First-principles data

Crystal, Space group, Functional, Result
Ce₂OsPt₃Si₄, P4̄m2, r2SCAN, magnitude of the Ce spin magnetic moment with spin-orbit coupling 0.78 Bohr magnetons
AlLa₄Sn₃, Pmm2, r2SCAN, magnitude of the La spin magnetic moment with spin-orbit coupling 0.16 Bohr magnetons
YNiTe2, P2/m, r²SCAN+rVV10, magnitude of the Ni spin magnetic moment with spin-orbit coupling 0.31 Bohr magnetons
AmFrO₂, P6₃/mmc, r2SCAN, magnitude of the Am spin magnetic moment with spin-orbit coupling 5.30 Bohr magnetons; total spin magnetic moment with spin-orbit coupling 5.83 μB per formula unit
TlCaPuBr6, P-31c, r²SCAN+rVV10, magnitude of the Pu spin magnetic moment with spin-orbit coupling 4.64 Bohr magnetons; total spin magnetic moment with spin-orbit coupling 4.86 μB per formula unit
PdAuF6, P-1, r2SCAN, magnitude of the Au spin magnetic moment with spin-orbit coupling 0.48 Bohr magnetons
CoLa₂RaS₅, I4/mcm, r2SCAN, magnitude of the Co spin magnetic moment with spin-orbit coupling 2.28 Bohr magnetons
PuAl3, Pm-3m, r2SCAN, magnitude of the Pu spin magnetic moment with spin-orbit coupling 4.66 Bohr magnetons
Am₄O₁₁Pa₂, C2, r2SCAN, magnitude of the Am spin magnetic moment with spin-orbit coupling 5.16 Bohr magnetons; total spin magnetic moment with spin-orbit coupling 23.32 μB per formula unit
BaCePb, P4/nmm, r2SCAN, magnitude of the Ce spin magnetic moment with spin-orbit coupling 1.46 Bohr magnetons; total spin magnetic moment with spin-orbit coupling 2.06 μB per formula unit
BrH₂I₃Pu₂, P3m1, r²SCAN+rVV10, magnitude of the Pu spin magnetic moment with spin-orbit coupling 4.22 Bohr magnetons
Cl₆CrK₂Tl, P2₁/c, r²SCAN+U+rVV10, magnitude of the Cr spin magnetic moment with spin-orbit coupling 2.75 Bohr magnetons
CsF₁₀Pu₃, C2/m, r²SCAN+U, magnitude of the Pu spin magnetic moment with spin-orbit coupling 4.25 Bohr magnetons; total spin magnetic moment with spin-orbit coupling 14.55 μB per formula unit
LiN₂Np, I4₁/amd, r2SCAN, magnitude of the Np spin magnetic moment with spin-orbit coupling 1.77 Bohr magnetons; magnitude of the N spin magnetic moment with spin-orbit coupling 0.16 Bohr magnetons; total spin magnetic moment with spin-orbit coupling 1.84 μB per formula unit
Pt₄Rh₃V₂, C2/m, r2SCAN, magnitude of the V spin magnetic moment with spin-orbit coupling 0.60 Bohr magnetons; magnitude of the Rh spin magnetic moment with spin-orbit coupling 0.17 Bohr magnetons; total spin magnetic moment with spin-orbit coupling 0.71 μB per formula unit
BiBr₂GdO₂, P4mm, r²SCAN+rVV10, magnitude of the Gd spin magnetic moment with spin-orbit coupling 6.83 Bohr magnetons
FeS₃TiTl, P1̄, r2SCAN, magnitude of the Fe spin magnetic moment with spin-orbit coupling 2.93 Bohr magnetons; magnitude of the Ti spin magnetic moment with spin-orbit coupling 0.41 Bohr magnetons
NpO₆Y₂, Immm, r²SCAN+U, magnitude of the Np spin magnetic moment with spin-orbit coupling 1.04 Bohr magnetons
AlCo₂Hf₂InIr₂, P4̄m2, r2SCAN, magnitude of the Co spin magnetic moment with spin-orbit coupling 1.50 Bohr magnetons
WCo2, P63/mmc, r2SCAN, magnitude of the Co spin magnetic moment with spin-orbit coupling 1.75 Bohr magnetons; total spin magnetic moment with spin-orbit coupling 3.44 μB per formula unit
Li2CuHgF6, P21/c, r2SCAN, magnitude of the Cu spin magnetic moment with spin-orbit coupling 0.77 Bohr magnetons
TlW(PO4)2, P-1, r²SCAN+U, magnitude of the W spin magnetic moment with spin-orbit coupling 0.45 Bohr magnetons; total spin magnetic moment with spin-orbit coupling 0.98 μB per formula unit
Fr2CoSiO4, Cmc21, r²SCAN+U, magnitude of the Co spin magnetic moment with spin-orbit coupling 2.47 Bohr magnetons
Au₄Ti, Immm, r2SCAN, magnitude of the Ti spin magnetic moment with spin-orbit coupling 0.64 Bohr magnetons; total spin magnetic moment with spin-orbit coupling 0.79 μB per formula unit
Mn₅Ta₄V, P4/mmm, r2SCAN, magnitude of the V spin magnetic moment with spin-orbit coupling 1.88 Bohr magnetons; total spin magnetic moment with spin-orbit coupling 1.61 μB per formula unit
Pd₂Pt₄V, C2/m, r2SCAN, magnitude of the V spin magnetic moment with spin-orbit coupling 1.31 Bohr magnetons; total spin magnetic moment with spin-orbit coupling 1.08 μB per formula unit
Mn6Co5Ir, Immm, r2SCAN, magnitude of the Mn spin magnetic moment with spin-orbit coupling 3.09 Bohr magnetons; magnitude of the Co spin magnetic moment with spin-orbit coupling 1.28 Bohr magnetons; total spin magnetic moment with spin-orbit coupling 24.31 μB per formula unit
NpO₄Rb₂Sr, P2/m, r²SCAN+U, magnitude of the Np spin magnetic moment with spin-orbit coupling 2.45 Bohr magnetons; total spin magnetic moment with spin-orbit coupling 2.87 μB per formula unit
KNpO₆Ta, Imma, r2SCAN, magnitude of the Np spin magnetic moment with spin-orbit coupling 0.94 Bohr magnetons
CeHgLaO₂, I4mm, r2SCAN, magnitude of the Ce spin magnetic moment with spin-orbit coupling 0.85 Bohr magnetons; total spin magnetic moment with spin-orbit coupling 1.20 μB per formula unit
Br₃ClH₂Np₂, P3m1, r²SCAN+rVV10, magnitude of the Np spin magnetic moment with spin-orbit coupling 3.20 Bohr magnetons; total spin magnetic moment with spin-orbit coupling 3.88 μB per formula unit
CrIr₂Rh₉, P4/mmm, r2SCAN, magnitude of the Cr spin magnetic moment with spin-orbit coupling 2.69 Bohr magnetons; total spin magnetic moment with spin-orbit coupling 1.35 μB per formula unit